Simulation summary

formula & space group & case & functional & remark & substitutional energy [eV] \\
\hline
ikunolite (Bi$_4$S$_3$) & R$\bar{3}$m & tellurium replacing sulfur (6-fold site), sublattice concentration 1/12 & SevenNet-0 (machine-learned potential) & doubtful: it includes the strain energy of another functional's geometry & 0.6 \\
Mg2Cd3S3Te2 & Cm & Bi substituting for S (site 2 of 3), 1 in 9 & LDA & doubtful: it includes the strain energy of another functional's geometry & 2.5 \\
NaSe$_2$ & I$\bar{4}$2d & strontium replacing sodium (site 1 of 2), sublattice concentration 1/16 & r²SCAN & - & -1.6 \\
In$_3$Ni$_2$ & P$\bar{3}$m1 & ruthenium replacing indium (11-fold site), sublattice concentration 1/18 & r²SCAN & - & 1.7 \\
CdHg6Te7 & Cm & Bi substituting for Te (site 2 of 7), 1 in 21 & OFR2 & doubtful: it includes the strain energy of another functional's geometry & 1.3 \\
Ge$_2$O$_8$ScTa & I$\bar{4}$m2 & nitrogen replacing oxygen (site 1 of 2), sublattice concentration 1/32 & r²SCAN+D3(BJ) & - & 4.9 \\
MoRu4Ni3 & Pmm2 & Co substituting for Ru (next to 4 Mo, 4 Ni and 4 Ru), 1 in 16 & PBEsol & - & 0.1 \\
Al$_2$Ga$_6$N$_5$P$_3$ & Cm & tin replacing phosphorus (site 3 of 3), sublattice concentration 1/6 & vdW-DF-cx & doubtful: it includes the strain energy of another functional's geometry & 3.1 \\
O$_5$Sc$_2$Ti & Cmc2$_1$ & hafnium replacing scandium (site 1 of 2), sublattice concentration 1/12 & r²SCAN+rVV10 & - & 0.7 \\
SrNi2ZnF8 & Cmmm & H substituting for F (next to 2 Ni and 1 Zn), 1 in 32 & r²SCAN & - & 4.3 \\
D019 GeMn$_3$ & - & platinum replacing germanium, sublattice concentration 1/6 & HSE06 & doubtful: it includes the strain energy of another functional's geometry & -0.8 \\
D022 Pd$_3$Ta & - & yttrium replacing palladium (site 2 of 2), sublattice concentration 1/27 & HSE06 & - & 2.1 \\
Ir$_3$Mo & P6$_3$/mmc & indium replacing iridium, sublattice concentration 1/18 & optB88-vdW & doubtful: it includes the strain energy of another functional's geometry & 1.8 \\
Co$_2$PdSb$_4$Ti$_8$ & C2 & tantalum replacing titanium, sublattice concentration 1/16 & r²SCAN & - & 0.7 \\
Pb$_7$STe$_6$ & C2/m & sodium replacing lead (site 4 of 4), sublattice concentration 1/21 & PBEsol & - & -0.4 \\
AsBiK$_4$Na$_2$ & P$\bar{6}$m2 & tin replacing bismuth, sublattice concentration 1/4 & HSE06 & doubtful: it includes the strain energy of another functional's geometry & 1.6 \\
CsH$_4$KPd & I$\bar{4}$m2 & strontium replacing cesium, sublattice concentration 1/4 & PBEsol & - & -0.8 \\
AuBa$_2$Sb & P4/mmm & strontium replacing barium, sublattice concentration 1/16 & PBEsol & - & 0.1 \\
fluorite-type In$_2$Pt & - & molybdenum replacing platinum, sublattice concentration 1/8 & r²SCAN & doubtful & 3.6 \\
O1-NiO$_2$ & - & germanium replacing nickel, sublattice concentration 1/9 & HSE06+D3(BJ) & doubtful: it includes the strain energy of another functional's geometry & -3.1 \\
β′-Mg$_9$Si$_5$ & - & calcium replacing magnesium (4-fold site), sublattice concentration 1/18 & HSE06 & - & -0.5 \\
A15 Nb3Al & Pm-3n & Y substituting for Nb, 1 in 24 & HSE06 & - & 0.9 \\
IrMoO$_6$ & P4/mnc & osmium replacing iridium, sublattice concentration 1/4 & r²SCAN & doubtful & -2.6 \\
Pt3B & P2221 & Ga substituting for B, 1 in 8 & PBEsol & - & 1.0 \\
Pd$_7$Sc$_3$ & P$\bar{1}$ & cobalt replacing palladium (site 4 of 4), sublattice concentration 1/21 & MACE-MPA-0 (machine-learned potential) & - & 1.4 \\
AsGa$_3$P$_2$ & P3m1 & germanium replacing gallium (site 4 of 6), sublattice concentration 1/18 & LDA & doubtful: it includes the strain energy of another functional's geometry & 1.4 \\
IrNb & Pmma & titanium replacing niobium (site 2 of 2), sublattice concentration 1/12 & PBEsol & - & -0.4 \\
Al$_5$Mo & P6$_3$22 & titanium replacing aluminum (site 3 of 3), sublattice concentration 1/30 & HSE06 & - & 0.0 \\
reidite (O$_4$SiZr) & I4$_1$/a & selenium replacing silicon, sublattice concentration 1/4 & LDA & doubtful: it includes the strain energy of another functional's geometry & 7.9 \\
alpha-FeSi$_2$ & - & rhenium replacing iron, sublattice concentration 1/8 & AM05 & doubtful: it includes the strain energy of another functional's geometry & 1.3 \\
Al$_9$Pd$_{13}$ & P$\bar{3}$m1 & indium replacing aluminum (site 1 of 3), sublattice concentration 1/18 & r²SCAN+rVV10 & doubtful: it includes the strain energy of another functional's geometry & 0.7 \\
S$_4$Se$_3$TeZn$_8$ & P3m1 & antimony replacing sulfur (site 3 of 4), sublattice concentration 1/12 & r²SCAN+D4 & doubtful: it includes the strain energy of another functional's geometry & 3.2 \\